First-principles data

* TiB/diamond (111): r²SCAN interface energy E_int 2.82 J/m²